palladium cobalt rhodium oxide (PdCo₂RhO₆) (R3) by vdW-DF2 -> total magnetic moment per atom 0.10 μ_B/atom
L12 TiCo₃ by DFT (r2SCAN) (remark: doubtful) -> total magnetic moment per atom 0.70 μ_B/atom
sodium rhenium iodide (Na₂ReI₆) (P-31m) by DFT (LDA) (remark: not the ground state) -> total magnetic moment per atom 0.33 μ_B/atom
PrTeCl (P4/nmm) by DFT-PBEsol -> total magnetic moment per atom 0.67 μ_B/atom
cesium iron gallium fluoride (CsFeGaF₆) (P312), (11-20) face, 8.1 Å thick by DFT-PBEsol -> total magnetic moment per atom 0.44 μ_B/atom
BaAgVTe3 (P21/m), (100) surface, 7.8 Å film by DFT-PBEsol -> total magnetic moment per atom 0.33 μ_B/atom
PuCl₃ (plutonium trichloride) (P6₃/m) by LDA+U+SOC -> total magnetic moment per atom 1.12 μ_B/atom
(100)-oriented intermetallic Fe₆Ga₂Al surface (C2/m), 3.9 Å thick by r2SCAN+rVV10 (remark: doubtful: the cells may differ in a second way, such as a distortion that only some of them made, so their differences needn't come from the stated change) -> total magnetic moment per atom 1.87 μ_B/atom
(100)-oriented intermetallic CoPt₂Ni surface (I4/mmm), 9.4 Å thick by MVS -> total magnetic moment per atom 0.99 μ_B/atom
barium lanthanum rhodium oxide (Ba₂LaRhO₆) (Fm-3m), (110) face, 9.0 Å thick by hybrid DFT (HSE06) -> total magnetic moment per atom 0.20 μ_B/atom
(110)-oriented intermetallic IrRhCoAl₃ surface (P4mm), 8.3 Å thick by hybrid DFT (HSE06) -> total magnetic moment per atom 0.17 μ_B/atom
Mn2AlO6 (P-31m), (10-10) surface, 8.1 Å film by DFT-PBEsol -> total magnetic moment per atom 0.56 μ_B/atom
K2MnCl4Br2 (I4/mmm), (101) surface, 22.6 Å film by r2SCAN+rVV10 -> total magnetic moment per atom 0.33 μ_B/atom
hafnium tantalum vanadium sulfide (HfTaV₂S₈) (P2/m), two-dimensional (2D) nanosheet, N = 2 layers by DFT (LDA) -> total magnetic moment per atom 0.21 μ_B/atom
(100)-oriented intermetallic TiMn₂Ga₅ surface (I4/mmm), 7.6 Å thick by DFT-PBEsol -> total magnetic moment per atom 0.69 μ_B/atom
Ag2MnCr2S6 (C2/m), (010) surface, 5.1 Å film by DFT (LDA) -> total magnetic moment per atom 0.51 μ_B/atom
vanadium tin selenide (VSnSe₄) (P-1) by hybrid DFT (HSE06) -> total magnetic moment per atom 0.24 μ_B/atom
iron cobalt boride (FeCo₂B), (010) surface slab, ≈10-Å-thick layer by DFT (r2SCAN) -> total magnetic moment per atom 1.40 μ_B/atom
platinum nickel fluoride (PtNiF₂) (R-3m) by mBEEF -> total magnetic moment per atom 0.50 μ_B/atom
silver palladium cobalt fluoride (Ag₂PdCoF₆) (P-1) by DFT-PBEsol -> total magnetic moment per atom 0.30 μ_B/atom
intermetallic Co₃Al (I4/mmm) by DFT (r2SCAN) -> total magnetic moment per atom 1.23 μ_B/atom
CuB₂C₈N₈ (copper(II) tetracyanoborate) (C2/m), two-dimensional (2D) nanosheet, N = 2 layers by rVV10 -> total magnetic moment per atom 0.05 μ_B/atom
VCoAs (Pnma), (001) surface, 3.4 Å film by DFT (r2SCAN) -> total magnetic moment per atom 0.64 μ_B/atom
intermetallic Cr₃MoFe₁₆Rh₄ (P-43m) by DFT (r2SCAN) (remark: doubtful) -> total magnetic moment per atom 2.33 μ_B/atom
Mo₄ReS₉Te (Cm), two-dimensional (2D) nanosheet, N = 2 layers by r2SCAN+D3(BJ) -> total magnetic moment per atom 0.03 μ_B/atom
intermetallic HfTiCu, (110) surface slab, approx. thickness 11 Å, Au instead of the outermost Cu by vdW-DF-cx -> total magnetic moment per atom 0.21 μ_B/atom
(110)-oriented intermetallic VMnFeGa surface (F-43m), 4.0 Å thick by BEEF-vdW (remark: doubtful) -> total magnetic moment per atom 0.73 μ_B/atom
CoAgAl2 (P-3m1), (10-10) surface, 9.8 Å film by GAM -> total magnetic moment per atom 0.27 μ_B/atom
VO2 (P-1), (100) surface, 13.8 Å film by hybrid DFT (HSE06) -> total magnetic moment per atom 0.33 μ_B/atom
(110)-oriented intermetallic Rh₂CoAl surface (Fm-3m), 4.2 Å thick by rMS-RPBEl -> total magnetic moment per atom 0.78 μ_B/atom
(0001)-oriented NiGeO₃ surface (R-3), 4.5 Å thick by r2SCAN+rVV10 -> total magnetic moment per atom 0.40 μ_B/atom
MnFeS3 (P21/m), (100) surface, 11.1 Å film by DFT-PBEsol -> total magnetic moment per atom 0.56 μ_B/atom